Computed values

Nb on Pd's site in amorphous Pd80Si20 (mean over sites) was studied in DFT (r2SCAN) (remark: this method missed its lab check; a learned potential made the glass; other atoms move most in some hops; some hops differ from the host atom's; some hops end in hardly any well; sites were chosen for an easy hop of the host's atom), where its Q − Q_self for the vacancy hop, with Pd as the self-diffusing atom (barrier difference less binding) equals 0.12 eV.